First-principles data

At the DFT-LDA level, rhombohedral In$_2$NbVO$_6$ [R$\bar{3}$] shows a net magnetization of 0.13 μB per atom.